Calculated properties

1. Ga3AlN4 (Cm): DFT-LDA E_form -1.04 eV atom⁻¹
2. LuScO3 (I4/mcm): DFT (PBEsol) (remark: doubtful: it includes the strain energy of another functional's geometry) E_form -3.46 eV atom⁻¹
3. ordered Cd0.5Zn0.5PtF6 (No. 2): PBE+rVV10L (remark: doubtful: it includes the strain energy of another functional's geometry) E_form -1.72 eV atom⁻¹
4. Ga6N5As (Cm): PET-OMat-S (machine-learned potential) E_form -0.30 eV atom⁻¹